PBEsol run on V2MnSn5Si (C2) finished: near-Fermi-level density of states (DOS, window half-width ≈ 0.2 eV) = 0.564 states/eV per atom, spin polarization near the Fermi level = -37.62 %, maximum site-projected spin moment = 2.515 μB